Compound & Symmetry & Case & Method & Remark & Result \\
\hline
P-decorated Σ9 (221)[1-10] symmetric tilt grain boundary in fcc Cu & - & replacing Cu, 5.21 solute atoms per nm² & r2SCAN & - & shortest P-Cu contact 2.29 Å; minimum P-P internuclear distance 2.53 Å; Bader charge of the P solute -0.48 e; expansion normal to the boundary relative to the clean boundary -0.05 Å \\
a-Si3N4 with 4.3 NH2/nm² and 4.3 NH/nm² & - & reaction N-H* + HfCp2Cl2 → N-Hf(C5H5)2Cl* + HCl (HfCp2Cl2 = dichlorobis(cyclopentadienyl)hafnium), A = 1.16 nm², P = 10 Pa & transition-state theory on optB88-vdW//r²SCAN+rVV10 & r2SCAN+rVV10 missed its lab check on sticking probabilities; its edge-sharing tetrahedra may be unusually reactive; one patch of a glass that a learned potential made; the adsorbed by-product has given its proton to another atom; the slab has a lower form & log10 of the reverse rate constant in s⁻¹ at 250 °C 5.4 \\
amorphous indium gallium oxide with an atomic In:Ga ratio of 3:1 & - & O atom (bonded to 2 In and 1 Ga; to 3 In and 1 Ga without the defect; 1.68 Å from the defect) at interstitial H (charge +1; as a hydroxyl; nearest metals In at 2.5 Å, In at 2.7 Å, In at 2.7 Å, In at 2.9 Å and In at 3.0 Å) & r2SCAN & not checked against measurements; a learned potential made the glass; includes a lasting rearrangement of the glass; without the cell's charged background, about 0.2 eV higher per unit of positive charge; with the core hole its sign may differ & initial-state oxygen 1s core-electron binding energy minus its mean value in the film without defects 0.27 eV; initial-state O 1s core-level shift (CLS) from the same atom's binding energy in the pristine structure -0.25 eV \\
gaseous MoOClI & - & name: chloroiodooxomolybdenum & B2GP-PLYP-D3(BJ)//ωB97X-D3(BJ) & not checked against measurements & vertical ionization energy 9.07 eV; adiabatic ionization energy 8.62 eV; adiabatic electron affinity 2.16 eV \\
bare m-HfO2(-111) surface & - & C atom (in C2H6N; bonded to 3 H and N; C-N 1.46 Å) of reacted SiMe2(NMe2)2 (split into C4H12NSi (on Hf and O) and C2H6N (on Hf)), coverage 0.76 × 10¹⁴ cm⁻² & r²SCAN on r²SCAN+rVV10 geometries & other products may be lower & Bader charge on C in the ground state 0.33 e; C Bader charge (core-hole state, incl. hole charge) -0.76 e; ΔN_Bader of the adsorbate (core-hole state minus ground state, overestimates charge transfer) 0.19 \\
the reaction AlH2(Cp)* → AlH(Cp)* + H* on Al/Ir-terminated IrAl(110) & - & - & rev-vdW-DF2 & this method missed its lab check; the saddle has no imaginary mode on a rigid slab & energy of the activated complex relative to the reactant in the gas phase -3.81 eV \\
appearance of Cu⁺ from gas-phase CuF under electron impact (co-products: F + 2 e⁻) & - & - & B2GP-PLYP-D3(BJ)//ωB97X-D3(BJ) & not checked against measurements & 0 K thermochemical threshold energy 11.95 eV \\
OH-covered SiO2 (0001) surface (α-quartz model) with 9.7 silanediol-type hydroxyls per nm², counted as OH & - & etch step (*O)2Si(OH)2 + H2O(g) → (*O)Si(OH)3 + *OH (H2O breaking the Si-O back bond), surface area of 1.44 nm² per cell & transition-state theory on ωB97M-V//r²SCAN+rVV10 with a CCSD(T) cluster correction & r2SCAN+rVV10 missed its lab check on barriers & log10 of the rate in s⁻¹ at which a free site reacts over the barrier with the gas at 1 Torr, 25 °C -24.5; log10 of the rate in s⁻¹ at which a free site reacts over the barrier with the gas at 1 Torr, 250 °C -13.2; log10 of the rate in s⁻¹ at which a free site reacts over the barrier with the gas at 1 Torr, 600 °C -7.0; log10 of the rate coefficient in s⁻¹ for crossing the activation barrier from the adsorbed state, 25 °C -20.6; log10 of the rate coefficient in s⁻¹ for crossing the activation barrier from the adsorbed state, 250 °C -6.5; log10 of the rate coefficient in s⁻¹ for crossing the activation barrier from the adsorbed state, 600 °C 0.9 \\
TiN & Fm-3m & tensile loading in the [111] direction, uniaxial stress state & r2SCAN & not checked against measurements; in r2SCAN an instability sets in before the peak & engineering tensile strain at peak stress 42.5 % \\
Au2Be & I4/mmm & - & RPBE + Boltzmann transport & the same calculation in r2SCAN missed its lab check & ρ_ph along the a axis at 373 K 11.8 micro-ohm cm; phonon-limited electrical resistivity along c at 373 K 11.6 micro-ohm cm; phonon-limited electrical resistivity at 373 K, averaged over directions 11.7 micro-ohm cm \\
an O vacancy in amorphous In-Ga-Zn oxide (In:Ga:Zn = 3:2:1) & - & 174-atom sample no. 3 & HISS + transition-state theory with r²SCAN prefactors & a learned potential made the glass; not checked against measurements; corrected for the glass's own relaxation & effective activation energy of defect diffusion, charge state +2, 100 to 400 °C 1.30 eV; log10 of the diffusion prefactor in cm²/s (charge +2, 100 to 400 °C) -1.9 \\
SiHCH3(ads) → SiCH3(ads) + H(ads) on the Mo(110) surface & - & - & harmonic transition-state theory on optB88-vdW//rev-vdW-DF2 & the same calculation in rev-vdW-DF2 missed its lab check on barriers; the saddle is mainly another motion than the bond's breaking & log10(k_f/s⁻¹) at 200 °C 10.1; log10(k_f/s⁻¹) at 300 °C 10.6; log10(k_f/s⁻¹) at 400 °C 10.9; log10 of the reverse rate constant in s⁻¹ at 300 °C, per site at unit coverages 7.3 \\
tetragonal (P42/nmc) ZrO2 with S on 3.12% of the anion sites & - & Zr32O62S2 periodic cell, no epitaxial constraint, relaxed lattice & r²SCAN+rVV10 & not checked against measurements; the tetragonal cell is distorted, and is tetragonal only on average & pseudocubic short-axis length 5.126 Å; length of the middle pseudocubic axis 5.140 Å; longest edge of the pseudocubic cell 5.269 Å \\
C & Fd-3m & 30-degree Shockley partial, Burgers vector 1/6⟨112⟩, line along ⟨110⟩, glide plane (111), core structure: shuffle set, without the glide set's core column, dipole array with cores 12 Å apart & HSE06 on r²SCAN geometries & the same calculation in r2SCAN missed its lab check & E_core − E_core(lowest structure in r2SCAN) 1.323 eV/Å \\
amorphous In-Ga-Zn oxide (In:Ga:Zn = 2:1:1) & - & Zn atom (neighbours O at 1.89, 1.91 and 2.06 Å; H at 1.66 Å; nearest metal In at 2.88 Å; 1.66 Å from the defect) at an O vacancy holding one H (charge -1; as H on metal; the missing O was bonded to 3 In and 1 Zn; nearest metals Ga at 1.6 Å, In at 1.7 Å, In at 2.4 Å, Zn at 3.0 Å and In at 3.6 Å) & r2SCAN & not checked against measurements; a learned potential made the glass; metals trap two of the electrons, and in HSE06 such forms are almost never as stable as charge +1; without the cell's charged background, about 0.2 eV higher per unit of positive charge; with the core hole its sign may differ & initial-state zinc 1s core-electron binding energy minus its mean value in the film without defects 0.55 eV; initial-state Zn 1s core-level shift (CLS) from the same atom's binding energy in the pristine structure 0.66 eV \\
TiH3⁻ formation by electron attachment to gas-phase TiH3Cl with loss of a neutral chlorine atom & - & - & r²SCAN-D4//ωB97X-D3(BJ) & not checked against measurements & 0 K thermochemical threshold energy 3.55 eV \\
reduced-density amorphous InGaZnO4 (ρ = 5.53 g cm⁻³) & - & O atom (bonded to 1 In and 2 Ga at 1.84 to 2.23 Å), undefected host, quenched structure no. 4 & LAK on r²SCAN geometries & such values missed their lab check; a learned potential made the glass; the sign means little, as η is near 1 & electric quadrupole coupling constant C_Q of the O-17 nucleus 4.80 MHz \\
the gas-phase reaction CoCp(CO) + Si(OH)(NH2)3 → CoH(OSi(NH2)3)Cp(CO) & - & second reactant: a molecular model of a silanol on nitride; surface modeled: silicon nitride & PBE0-D3(BJ)//ωB97X-D3(BJ) & not checked against measurements & enthalpy barrier at 298 K with respect to the free reactants on the singlet potential energy surface 101.2 kJ mol⁻¹ \\
diffusion of the Al self-interstitial along the coincidence interface of NiAl(110) with two sheets of graphene & - & 9:20 surface unit cell match, twist angle 30°, graphene strain 0.8% and -1.2% & RPBE+D4 & the same calculation in r2SCAN missed its lab check; an idealized interface; its dispersion energy is unsure & migration energy barrier in the [001] direction 0.71 eV; migration energy barrier in the [1-10] direction 0.72 eV \\
gas-phase bond fission of SOF3 yielding SOF2 + F & - & - & ωB97M-V//ωB97X-D3(BJ) & not checked against measurements & BDE(0 K) 0.93 eV \\
adsorbate-free InP(001) in the 2×4 mixed-dimer structure & - & reaction Sb(CH3)3(g) → Sb(CH3)2* + CH3* (dissociative adsorption; Sb(CH3)2 goes to the In atom and CH3 to the P atom) at the two atoms of one dimer (bare In and bare P), A = 2.77 nm² per surface cell & transition-state theory on rev-vdW-DF2//r²SCAN+rVV10 & r2SCAN+rVV10 missed its lab check on barriers & decadic logarithm of the rate per available site in 1/s, from the gas phase over the barrier, at 1 Torr and 400 °C -10.6; decadic logarithm of the rate per available site in 1/s, from the gas phase over the barrier, at 1 Torr and 550 °C -8.3; decadic logarithm of the rate per available site in 1/s, from the gas phase over the barrier, at 1 Torr and 700 °C -6.7; lg(k/s⁻¹), adsorbed state → TS, at 400 °C -3.6; lg(k/s⁻¹), adsorbed state → TS, at 550 °C -0.6; lg(k/s⁻¹), adsorbed state → TS, at 700 °C 1.5 \\
gas-phase dissociation InMe2(OMe)⁻ → InMe2 + OCH3⁻ & - & - & ωB97M-V//ωB97X-D3(BJ) & not checked against measurements & dissociation energy (T = 0 K) 2.38 eV \\
Pca2₁ ZrO2 with 3.12% Ga on cation sites and 1.56% F on anion sites & - & fully relaxed, one Zr31GaO63F SQS, uniform switching through the tetragonal P4_2/nmc structure & r2SCAN & the same calculation in r2SCAN+rVV10 missed its lab check; real films switch at far lower fields & intrinsic switching field from the maximum slope of the energy path, forward 8.7 MV/cm; backward intrinsic coercive field (maximum-slope estimate from the switching path) 6.8 MV/cm \\
ScAl & Pm-3m & interstitial Sc & r2SCAN & not checked against measurements; its lowest form is Sc on Al's site plus Al interstitial; uses lower magnetic states in which it wasn't relaxed & effective defect formation energy in the stoichiometric compound at 300 °C 3.81 eV; binding energy (Sc on Al's site and Al interstitial, positive if bound) 0.30 eV \\
gas-phase reaction MgCl(OSiMe3) → MgCl + OSiMe3 & - & - & a collision-limit estimate on CCSD(T)//PBE0-D3(BJ) & not checked against measurements & maximum possible log10 k∞ at 200 °C, k∞ in s⁻¹ -35.5; maximum possible log10 k∞ at 300 °C, k∞ in s⁻¹ -26.1; maximum possible log10 k∞ at 400 °C, k∞ in s⁻¹ -19.4 \\
amorphous gallium zinc oxide with an atomic Ga:Zn ratio of 2:1 & - & Ga atom (bonded to 4 O; to 5 O without the defect; 3.13 Å from the defect) at an O vacancy (charge +2; the missing O was bonded to 2 Ga and 1 Zn; nearest metals Zn at 2.6 Å, Ga at 2.9 Å, Ga at 3.0 Å, Ga at 3.1 Å and Ga at 3.2 Å) & HSE06 on r²SCAN geometries & such values missed their lab check; a learned potential made the glass & ⁷¹Ga QCC (C_Q) -22.1 MHz \\
4H-SiC(000-1) with H on all other sites & - & reaction PH2* → PH* + H* (decomposition of an adsorbed fragment; the group's H moves to a surface C atom that is two bonds from its site) at two neighbouring top atoms (C-PH2 and bare C), A = 0.98 nm² per surface cell & transition-state theory on RPBE//r²SCAN+rVV10 & r2SCAN+rVV10 missed its lab check on barriers & log₁₀ of the first-order rate constant for barrier crossing at 1100 °C, in s⁻¹ 11.4; log₁₀ of the first-order rate constant for barrier crossing at 1350 °C, in s⁻¹ 11.6; log₁₀ of the first-order rate constant for barrier crossing at 1600 °C, in s⁻¹ 11.8 \\
gaseous Y(vinyl)2 & - & name: divinylyttrium & ωB97M-V//ωB97X-D3(BJ) & not checked against measurements & adiabatic ionization energy 5.26 eV \\
gas-phase reaction [Cd(NH2)2]2 → 2 Cd(NH2)2 & - & - & a collision-limit estimate on CCSD(T)//PBE0-D3(BJ) & not checked against measurements & maximum possible log10 k∞ at 200 °C, k∞ in s⁻¹ 5.1; maximum possible log10 k∞ at 300 °C, k∞ in s⁻¹ 7.5; maximum possible log10 k∞ at 400 °C, k∞ in s⁻¹ 9.2 \\
the gas-phase reaction Sb(NEtMe)3 + H2O → Sb(NEtMe)2(OH) + HNEtMe & - & - & transition-state theory on PBE0-D3(BJ) & not checked against measurements; the barrier from the reactants' complex may be much higher & log10 of the rate per molecule in s⁻¹ at a co-reactant partial pressure of 100 Pa and 200 °C -0.1; log10 of the rate per molecule in s⁻¹ at a co-reactant partial pressure of 100 Pa and 300 °C 0.3; log10 of the rate per molecule in s⁻¹ at a co-reactant partial pressure of 100 Pa and 400 °C 0.6 \\
substrate-free 1L 2H-WSe2 containing an intralayer Co interstitial & - & - & HSE06 & the same atoms are lower as another defect; a hybrid suits the metal reservoir poorly; not checked against measurements & formation energy of the neutral defect relative to hcp Co 3.27 eV \\
amorphous indium gallium oxide with an atomic In:Ga ratio of 1:5 & - & Ga atom (bonded to 4 O; 3.18 Å from the defect) at interstitial H (charge -1; as H on metal; nearest metals Ga at 1.6 Å, Ga at 2.0 Å, Ga at 2.4 Å, In at 3.1 Å and Ga at 3.2 Å) & LAK on r²SCAN geometries & such values missed their lab check; a learned potential made the glass; usually not the lowest form at this charge & ⁷¹Ga QCC (C_Q) 9.8 MHz \\